Simulation summary

- Ru(CH3C(O)CHC(CH2)O)(acac)(CO)2 adsorbed on Ru(0001) precovered with 15.7 Si per nm², 1.59 nm² cell, acac: acetylacetonate: rev-vdW-DF2 (remark: an adsorbed state may be short-lived; the search may have missed a lower arrangement of the layer) r$_{max}$(Ru–C), adsorbate-internal bonds 1.90 Å
- wurtzite CdSe (space group P63mc), Gd on Cd's site, with chemical potentials relative to the elements of 0 eV for Gd and 0 eV for Cd: r²SCAN+rVV10 with HSE06 band edges (remark: the guest's 4f shell is frozen; not checked against measurements) formation energy at the VBM for charge state +1 -3.75 eV, E$_{form}$ (E$_F$ at midgap) -2.96 eV